Calculated properties

optB88-vdW//r2SCAN+rVV10 predicts that ZrCl4 adsorbed on a full inhibitor layer of aniline (bound by aniline + OH* → C6H6N* + H2O; 4.2 per nm²) on amorphous HfO2 with 6.7×10¹⁴ OH/cm² (1.19 nm² of surface per supercell) (remark: not checked against measurements; one patch of a glass that a learned potential made) has a molecular adsorption energy (negative if bound) of -0.69 eV.